DFT results

tetragonal ordered Ga0.2Al0.8N(110) (#87), 9.1 Å thin film by DFT (PBEsol) => surface energy 2.2 J/m2
TlFrCl3, thin film exposing the (110) face, roughly 8 angstroms thick by HSEsol => calculated band gap 2.7 eV
monoclinic trivanadium tetrasulfide(110) (#12), 12.2 Å thin film by r2SCAN meta-GGA (remark: not the ground state; doubtful) => work function 5.0 eV
monoclinic gallium(I) chloride (#12) by HSE06+D3 => calculated smallest direct gap 1.467 eV
monoclinic Ti3Pb2O8(110) (#12), 5.3 Å thin film by DFT (PBEsol) => ionization energy 5.6 eV
tetragonal NiMoTi4 (#123) by EAM (force field) => volume 16 Å³/atom
tetragonal Mo8V (#139) by SevenNet-0 (machine-learned potential) (remark: without LO-TO splitting) => highest zone-center phonon frequency 187 cm-1
monoclinic ZrMgLiNaSe4 (#10) by DFT (PBEsol) => formation energy -1.3 eV/atom
tetragonal Pd9WMg2 (#123) by r2SCAN+SOC => volume 15 Å³/atom
tetragonal IrNbSr(100) (#129), 6.8 Å thin film by HSE06 hybrid DFT => work function 3.2 eV
Cu3AsS4 (P-43m) by AM05 => density of states within about 0.4 eV of the Fermi level 0.395 states/eV per atom
Nb2Si (I4/mcm), (100) surface, 6.1 Å film by r2SCAN+SOC => surface energy 3.2 J/m2
monoclinic AlSc2Y3N6(010) (#12), 9.8 Å thin film by HSE06 hybrid DFT => electron affinity 1.6 eV
cubic AlCo2Mo(110) (#225), 10.3 Å thin film by HSE06 hybrid DFT (remark: doubtful: it includes the strain energy of another functional's geometry) => surface energy 2.7 J/m2
orthorhombic strontium molybdate(VI) (#63), (100) face, 7.6 Å thin film by HSE06 hybrid DFT => calculated smallest direct gap 5.891 eV
Y2VAsO8 (I-4m2) by WC => energy of mixing from YVO4 and YAsO4 in the I41/amd structure -0.199 meV/atom